Calculated properties

[r²SCAN] CdGa [P-6m2], at the lattice parameters of MgGa: density of states within about 0.2 eV of the Fermi energy = 0.372 states/eV per atom, intraband plasma frequency ωp (isotropic average) = 10.68 eV, ωp (basal plane) = 10.72 eV, c-axis Drude plasma frequency = 10.59 eV, direction-averaged ρλ = 6.574 10⁻¹⁶ Ω m², ρλ figure of merit for basal-plane transport = 6.572 10⁻¹⁶ Ω m²
[GGA-PBEsol] SrAuNiZn [R3m]: density of states within about 0.2 eV of the Fermi energy = 0.578 states/eV per atom, Fermi-surface average of vF = 4.745 10⁵ m/s, polycrystalline shear modulus in the Voigt-Reuss-Hill approximation = 19.26 GPa, Young's modulus (Voigt–Reuss–Hill average) = 52.50 GPa, elastic modulus C11 = 140.5 GPa, elastic modulus C12 = 93.30 GPa